r2SCAN with half a core hole predicts that an O atom (neighbours Ga at 1.83 Å (which has 4 O), In at 2.11 Å (6 O), In at 2.18 Å (5 O)) in InGaZnO₄ in the amorphous state (defect-free, quenched sample 8, 1 eV broadening, energy scale calibrated to ZnO's measured peak) (remark: such values missed their lab check; a learned potential made the glass) has an O K-edge absorption onset at a cross section of 0.25 Mb of 531.47 eV, an absorption-weighted mean photon energy ⟨E⟩ at the O K edge from 528 to 548 eV of 538.83 eV, an O K-edge XAS peak position (1st of 2 peaks) of 533.5 eV and an O K-edge absorption peak energy (2nd of 2 peaks) of 537.4 eV.